Computed values

Ti3Mo3C4Si2 (P3m1), -0.8% biaxial strain in the (0001) plane by TPSS => density of states N(E) averaged over approximately EF ± 0.4 eV 0.488 states/eV per atom
Ta4MoC5 (R-3m) by CHGNet 0.3.0 (machine-learned potential) => atomic volume 11.1 Å³/atom